Calculated properties

Hf2TaSi2 in P4/mbm, (310) surface
functional: PBEsol
specific surface energy: 2.7 J m-2